DFT results

AuCuAl2O4 (space group P-6m2), neutral O vacancy (next to 3 Al and 1 Cu), 32-atom cell, from the pure elements by r2SCAN+rVV10 => defect formation energy 6.18 eV
B$_{5}$N$_{2}$P$_{2}$As (space group Cm), neutral V$_{As}$ center, relative to the pure elements, supercell of 40 atoms by PBE+D3(BJ) (remark: doubtful: it includes the strain energy of another functional's geometry) => defect formation energy 3.12 eV
In2AlP2As (space group P3m1) by DFT-PBEsol => lowest optical phonon at the zone centre (negative if imaginary) 44.55 cm⁻¹
(010)-oriented CoNiSi$_{2}$ surface (space group Pmn2$_{1}$), 10.4-Å-thick slab by DFT (LDA) => density of states within about 0.2 eV of the Fermi level 0.686 states/eV per atom